{"compound": "Cr-Fe compound CrFe7", "space_group": "Fm-3m, #225", "method": "DFT-r2SCAN", "mean atoms-in-molecules (AIM) basin volume for Cr [Å^3]": 11.2, "mean atoms-in-molecules (AIM) basin volume for Fe [Å^3]": 12.3}
{"compound": "scandium iridium silicide (Sc2Ir3Si4)", "space_group": "Cmce, #64", "method": "DFT-r2SCAN", "mean atoms-in-molecules (AIM) basin volume for Sc [Å^3]": 10.6, "mean atoms-in-molecules (AIM) basin volume for Ir [Å^3]": 21.9, "mean atoms-in-molecules (AIM) basin volume for Si [Å^3]": 12.4}
{"compound": "cesium thallium scandium sulfide (CsTlSc2S4)", "space_group": "P-6m2, #187", "method": "DFT-r2SCAN", "mean atoms-in-molecules (AIM) basin volume for Cs [Å^3]": 32.3, "mean atoms-in-molecules (AIM) basin volume for Tl [Å^3]": 28.3, "mean atoms-in-molecules (AIM) basin volume for Sc [Å^3]": 10.3, "mean atoms-in-molecules (AIM) basin volume for S [Å^3]": 28.8}
{"compound": "BaAg2InGe", "space_group": "Imm2", "method": "DFT-r2SCAN", "mean atoms-in-molecules (AIM) basin volume for Ba [Å^3]": 27.1, "mean atoms-in-molecules (AIM) basin volume for Ag [Å^3]": 24.1, "mean atoms-in-molecules (AIM) basin volume for In [Å^3]": 24.2, "mean atoms-in-molecules (AIM) basin volume for Ge [Å^3]": 25.1}
{"compound": "EuScSi2O7", "space_group": "C2, #5", "method": "DFT-r2SCAN", "mean atoms-in-molecules (AIM) basin volume for Eu [Å^3]": 15.5, "mean atoms-in-molecules (AIM) basin volume for Sc [Å^3]": 8.7, "mean atoms-in-molecules (AIM) basin volume for Si [Å^3]": 2.8, "mean atoms-in-molecules (AIM) basin volume for O [Å^3]": 15.2}
{"compound": "La-Co-In compound LaCo2In5", "space_group": "Immm, #71", "method": "DFT-r2SCAN", "mean atoms-in-molecules (AIM) basin volume for La [Å^3]": 25.4, "mean atoms-in-molecules (AIM) basin volume for Co [Å^3]": 17.1, "mean atoms-in-molecules (AIM) basin volume for In [Å^3]": 22.9}
{"compound": "strontium scandium palladium germanide (Sr2ScPd4Ge3)", "space_group": "P-4m2, #115", "method": "DFT-r2SCAN", "mean atoms-in-molecules (AIM) basin volume for Sr [Å^3]": 18.4, "mean atoms-in-molecules (AIM) basin volume for Sc [Å^3]": 12.3, "mean atoms-in-molecules (AIM) basin volume for Pd [Å^3]": 23.1, "mean atoms-in-molecules (AIM) basin volume for Ge [Å^3]": 20.6}
{"compound": "Rb2CmCl5", "space_group": "Pnma, #62", "method": "r2SCAN+rVV10", "mean atoms-in-molecules (AIM) basin volume for Rb [Å^3]": 26.3, "mean atomic basin volume of curium from Bader analysis [Å^3]": 19.1, "mean atoms-in-molecules (AIM) basin volume for Cl [Å^3]": 31.7}
{"compound": "La6Ge2BiTe3", "space_group": "C2/m, #12", "method": "r2SCAN+rVV10", "mean atoms-in-molecules (AIM) basin volume for La [Å^3]": 24.6, "mean atoms-in-molecules (AIM) basin volume for Ge [Å^3]": 38.6, "mean atoms-in-molecules (AIM) basin volume for Bi [Å^3]": 44.3, "mean atoms-in-molecules (AIM) basin volume for Te [Å^3]": 44.0}
{"compound": "Co-Ir compound Co5Ir2", "space_group": "C2/m, #12", "method": "DFT-r2SCAN", "mean atoms-in-molecules (AIM) basin volume for Co [Å^3]": 10.3, "mean atoms-in-molecules (AIM) basin volume for Ir [Å^3]": 16.9}
{"compound": "Nb-Mo-Ir compound Nb2MoIr", "space_group": "P4/mmm, #123", "method": "DFT-r2SCAN", "mean atoms-in-molecules (AIM) basin volume for Nb [Å^3]": 13.7, "mean atoms-in-molecules (AIM) basin volume for Mo [Å^3]": 17.4, "mean atoms-in-molecules (AIM) basin volume for Ir [Å^3]": 20.9}
{"compound": "Pb4O2SCl2", "space_group": "C2/m", "method": "r2SCAN+rVV10", "mean atoms-in-molecules (AIM) basin volume for Pb [Å^3]": 24.9, "mean atoms-in-molecules (AIM) basin volume for O [Å^3]": 14.0, "mean atoms-in-molecules (AIM) basin volume for S [Å^3]": 27.2, "mean atoms-in-molecules (AIM) basin volume for Cl [Å^3]": 30.4}
{"compound": "BaCuRuO5", "space_group": "C2/c", "method": "r2SCAN+U", "mean atoms-in-molecules (AIM) basin volume for Ba [Å^3]": 22.0, "mean atoms-in-molecules (AIM) basin volume for Cu [Å^3]": 11.6, "mean atoms-in-molecules (AIM) basin volume for Ru [Å^3]": 9.4, "mean atoms-in-molecules (AIM) basin volume for O [Å^3]": 12.9}
{"compound": "LaSe2F", "space_group": "Cm, #8", "method": "DFT-r2SCAN", "mean atoms-in-molecules (AIM) basin volume for La [Å^3]": 20.2, "mean atoms-in-molecules (AIM) basin volume for Se [Å^3]": 29.7, "mean atoms-in-molecules (AIM) basin volume for F [Å^3]": 12.3}
{"compound": "Cu2IrGa", "space_group": "P4/mmm", "method": "DFT-r2SCAN", "mean atoms-in-molecules (AIM) basin volume for Cu [Å^3]": 11.0, "mean atoms-in-molecules (AIM) basin volume for Ir [Å^3]": 18.1, "mean atoms-in-molecules (AIM) basin volume for Ga [Å^3]": 11.1}
{"compound": "Fe-Zn-Ga compound Fe5Zn2Ga", "space_group": "I4/mmm, #139", "method": "DFT-r2SCAN", "mean atoms-in-molecules (AIM) basin volume for Fe [Å^3]": 12.1, "mean atoms-in-molecules (AIM) basin volume for Zn [Å^3]": 12.7, "mean atoms-in-molecules (AIM) basin volume for Ga [Å^3]": 13.2}
{"compound": "C12H13N7O3", "space_group": "P-1", "method": "r2SCAN+rVV10", "mean atoms-in-molecules (AIM) basin volume for C [Å^3]": 7.5, "mean atoms-in-molecules (AIM) basin volume for H [Å^3]": 5.1, "mean atoms-in-molecules (AIM) basin volume for O [Å^3]": 17.5, "mean atoms-in-molecules (AIM) basin volume for N [Å^3]": 14.1}
{"compound": "Co-Rh compound Co2Rh", "space_group": "C2/m, #12", "method": "DFT-r2SCAN", "mean atoms-in-molecules (AIM) basin volume for Co [Å^3]": 10.6, "mean atoms-in-molecules (AIM) basin volume for Rh [Å^3]": 15.0}
{"compound": "chromium oxide (Cr3O8)", "space_group": "C2/m, #12", "method": "r2SCAN+U+rVV10", "mean atoms-in-molecules (AIM) basin volume for Cr [Å^3]": 7.0, "mean atoms-in-molecules (AIM) basin volume for O [Å^3]": 14.5}
{"compound": "lithium tin oxide (Li4Sn3O8)", "space_group": "R-3m, #166", "method": "DFT-r2SCAN", "mean atoms-in-molecules (AIM) basin volume for Li [Å^3]": 3.3, "mean atoms-in-molecules (AIM) basin volume for Sn [Å^3]": 9.9, "mean atoms-in-molecules (AIM) basin volume for O [Å^3]": 15.9}
{"compound": "Y-Mg-Rh compound Y3MgRh2", "space_group": "Ibam, #72", "method": "DFT-r2SCAN", "mean atoms-in-molecules (AIM) basin volume for Y [Å^3]": 18.4, "mean atoms-in-molecules (AIM) basin volume for Mg [Å^3]": 12.7, "mean atoms-in-molecules (AIM) basin volume for Rh [Å^3]": 41.3}
{"compound": "Ba5LaIn6", "space_group": "Immm", "method": "DFT-r2SCAN", "mean atoms-in-molecules (AIM) basin volume for Ba [Å^3]": 31.4, "mean atoms-in-molecules (AIM) basin volume for La [Å^3]": 27.1, "mean atoms-in-molecules (AIM) basin volume for In [Å^3]": 43.7}
{"compound": "Fr2In2(Te4O10)(TeO3)2", "space_group": "P-1, #2", "method": "DFT-r2SCAN", "mean atoms-in-molecules (AIM) basin volume for Fr [Å^3]": 40.7, "mean atoms-in-molecules (AIM) basin volume for In [Å^3]": 11.6, "mean atoms-in-molecules (AIM) basin volume for Te [Å^3]": 19.6, "mean atoms-in-molecules (AIM) basin volume for O [Å^3]": 16.4}
{"compound": "La-Au-Sn compound La3Au2Sn4", "space_group": "C2/m, #12", "method": "DFT-r2SCAN", "mean atoms-in-molecules (AIM) basin volume for La [Å^3]": 24.4, "mean atoms-in-molecules (AIM) basin volume for Au [Å^3]": 29.6, "mean atoms-in-molecules (AIM) basin volume for Sn [Å^3]": 30.3}
{"compound": "Hf-Ga compound Hf2Ga", "space_group": "I4/mcm, #140", "method": "DFT-r2SCAN", "mean atoms-in-molecules (AIM) basin volume for Hf [Å^3]": 18.8, "mean atoms-in-molecules (AIM) basin volume for Ga [Å^3]": 21.2}
{"compound": "La-Y-Sc compound LaYSc", "space_group": "P3m1, #156", "method": "DFT-r2SCAN", "mean atoms-in-molecules (AIM) basin volume for La [Å^3]": 35.5, "mean atoms-in-molecules (AIM) basin volume for Y [Å^3]": 28.8, "mean atoms-in-molecules (AIM) basin volume for Sc [Å^3]": 29.4}
{"compound": "Mn2CrSbO6", "space_group": "P21/c", "method": "r2SCAN+U", "mean atoms-in-molecules (AIM) basin volume for Mn [Å^3]": 9.8, "mean atoms-in-molecules (AIM) basin volume for Cr [Å^3]": 7.7, "mean atoms-in-molecules (AIM) basin volume for Sb [Å^3]": 8.7, "mean atoms-in-molecules (AIM) basin volume for O [Å^3]": 11.7}
{"compound": "K2ScU3O11", "space_group": "C2/c", "method": "r2SCAN+U", "mean atoms-in-molecules (AIM) basin volume for K [Å^3]": 19.1, "mean atoms-in-molecules (AIM) basin volume for Sc [Å^3]": 8.7, "mean atoms-in-molecules (AIM) basin volume for U [Å^3]": 14.3, "mean atoms-in-molecules (AIM) basin volume for O [Å^3]": 14.5}
{"compound": "Ga-Al-Bi compound GaAlBi", "space_group": "P-1, #2", "method": "DFT-r2SCAN", "mean atoms-in-molecules (AIM) basin volume for Ga [Å^3]": 23.3, "mean atoms-in-molecules (AIM) basin volume for Al [Å^3]": 15.1, "mean atoms-in-molecules (AIM) basin volume for Bi [Å^3]": 33.2}
{"compound": "potassium beryllium chromium telluride (KBeCrTe3)", "space_group": "Cmcm, #63", "method": "r2SCAN+rVV10", "mean atoms-in-molecules (AIM) basin volume for K [Å^3]": 21.9, "mean atoms-in-molecules (AIM) basin volume for Be [Å^3]": 3.1, "mean atoms-in-molecules (AIM) basin volume for Cr [Å^3]": 12.4, "mean atoms-in-molecules (AIM) basin volume for Te [Å^3]": 42.3}
{"compound": "Ir-In compound IrIn", "space_group": "C2/m, #12", "method": "DFT-r2SCAN", "mean atoms-in-molecules (AIM) basin volume for Ir [Å^3]": 20.1, "mean atoms-in-molecules (AIM) basin volume for In [Å^3]": 16.3}
{"compound": "CoIr", "space_group": "Pmmn", "method": "DFT-r2SCAN", "mean atoms-in-molecules (AIM) basin volume for Co [Å^3]": 10.1, "mean atoms-in-molecules (AIM) basin volume for Ir [Å^3]": 15.3}